Meep, on r2SCAN with the gap of HSE06 run on UGeTe₄ [Cmc2₁, #36] finished: extinction ratio of the wire grid at 365 nm = 25.1 dB, wire grid polarizer transmission (365 nm) = 67 %